| formula | space group | functional | bulk modulus B0 [GPa] |
|---|---|---|---|
| Li4MgPd4Cu | Cmmm | GGA-PBEsol | 56 |
| rhombohedral Y3InAs2Te2 | R-3m, no. 166 | r²SCAN | 45 |